Calculations on RuCu2 [Immm] (on the lattice of AgCu2) with HSE06 yield a mean density of states in a window of roughly ±0.2 eV centred on EF of 0.660 states/eV per atom and an average vF of 4.600 10⁵ m/s.
With PBEsol, we obtain for Sr3BaS4 [Cmmm] a min. optical phonon freq. at Γ (imag. as negative) of 76.42 cm-1, an average ε∞ of 4.921 and a static refractive index n(0) averaged over directions of 2.218.
Calculations on TaWPd2 [P4mm] with HSE06 (remark: without LO-TO splitting) yield a highest-frequency Γ mode without LO–TO splitting of 192 cm-1.
With LDA, we obtain for CsRbK2ZnP2 [R3m] an orientationally averaged effective hole mass (harmonic average) of 1.325 m0, a modulus of rigidity (Hill average) of 6.96 GPa, an E_Hill of 18.63 GPa, a C11 of 30.88 GPa and a C12 of 11.94 GPa.
Calculations on BaSrLaNbO6 [Cm] with HISS yield a cell volume per atom of 15.4 Å³/atom.
Calculations on BaBO3 [P1] with SevenNet-0 (machine-learned potential) yield an E_form of -2.43 eV/atom.
With r2SCAN, we obtain for Rh3PtGa2 [P2/m] (+3% biaxial strain parallel to (001)) a calculated Eg of 0.00 eV.
With HSE06, we obtain for PdNi2AgCu2 [Cmmm] (remark: doubtful; without LO-TO splitting) a highest-frequency Γ mode without LO–TO splitting of 260 cm-1.
With r2SCAN+SOC, we obtain for SrMgAuGe2 [I-4m2] a mean density of states in a window of roughly ±0.4 eV centred on EF of 0.225 states/eV per atom.
With evGW0@PBEsol, we obtain for KLi2F3 [Immm] (-1.6% biaxial strain parallel to (010)) a calculated lowest direct band-gap energy E_dir of 11.85 eV.
With r2SCAN, we obtain for Al5P3Se3 [Pmm2] an orientationally averaged effective hole mass (harmonic average) of 0.838 m0 and an ω_max(Γ) of the simulation cell of 459.7 cm-1.
Calculations on MnAl2Si [P63/mmc] with PBEsol yield a C33 of 254.3 GPa, a C44 of 85.26 GPa, a Voigt-Reuss-Hill Poisson ratio ν_VRH of 0.251, an aggregate compressional wave velocity VP of 7.980 km s⁻¹, a polycrystalline transverse sound velocity of 4.601 km s⁻¹ and a Debye temperature derived from elastic moduli of 638.1 K.
With HSEsol, we obtain for Mg2LuAg [F-43m] (on the lattice of Mg2LaAg) a calculated Eg of 0.00 eV.
Calculations on SrCoO6Cl [P312] with mTASK yield a calculated lowest direct band-gap energy E_dir of 2.486 eV.
Calculations on K2YBiS4 [P2/m] with r2SCAN (remark: without LO-TO splitting) yield a highest-frequency Γ mode without LO–TO splitting of 267 cm-1.
Calculations on Zn3ScS4 [Cmmm] with HSE06 yield a mean density of states in a window of roughly ±0.2 eV centred on EF of 0.261 states/eV per atom.
With MACE-MPA-0 (machine-learned potential), we obtain for NaZn2AlS4 [I-42m] (remark: without LO-TO splitting) a highest-frequency Γ mode without LO–TO splitting of 423 cm-1.
Calculations on B3N2As [I-4m2] (uniaxial strain ε = -1.2% along [001]) with PBEsol yield an energy relative to the unstrained structure of 1.725 meV/atom and a uniaxial stress σ (positive in tension) of -5.488 GPa.
Calculations on BeZn4Se3Te2 [Imm2] (-1.5% uniaxial strain along [010]) with r2SCAN yield a cell length a of 4.066 Å, a lattice constant b of 4.014 Å, a unit cell dimension c of 28.98 Å, a density ρ of 5.355 g cm⁻³, a ⟨dNN⟩ of 2.460 Å and a minimum first-shell coordination distance d_min of Zn of 2.455 Å.
Calculations on KBaAs [F-43m] with SCAN yield an E_form of -0.92 eV/atom.
With r2SCAN, we obtain for SrYAuSTe2 [Cmcm] (lattice fixed to that of SrLaAuSTe2) a ⟨dNN⟩ of 2.800 Å and a mean distance between the yttrium site and the 10 closest atoms of 3.249 Å.
Calculations on AgCd2InS4 [I-42m] (pressurized to 6 GPa) with PBEsol yield a calculated Eg of 0.70 eV.
Calculations on CoIr7 [Fm-3m] with HISS yield a min. optical phonon freq. at Γ (imag. as negative) of 110.1 cm-1.
With r2SCAN, we obtain for In4P3As [P3m1] (uniaxial strain ε = +2.4% along [0001]) an energy relative to the unstrained structure of 5.376 meV/atom and a uniaxial stress σ (positive in tension) of 2.714 GPa.